Computed values

LDA run on NiCu3 [Pm-3m], constrained to the PtCu3 lattice finished: net magnetization = 0.00 Bohr magnetons per atom
PBEsol run on TiTa3Co8 [P-4m2], constrained to the TiMo3Co8 lattice finished: nearest-neighbor distance averaged over all atoms = 2.440 Å, ⟨dNN⟩ (Ta site, 16-fold coordination) = 2.749 Å
PBE+D3(BJ) run on MgZnO2 [C2/m] finished: atomic volume = 12.7 Å3/atom
PBE run on Na4BN2Cl [P4/mmm] finished: atomic volume = 26.9 Å3/atom